Computed values

ordered Mg<sub>0.5</sub>Cd<sub>0.5</sub>S<sub>0.25</sub>Te<sub>0.75</sub> (Cm) by DFT (PBEsol) (remark: doubtful) -> static dielectric constant ε<sub>0</sub> 9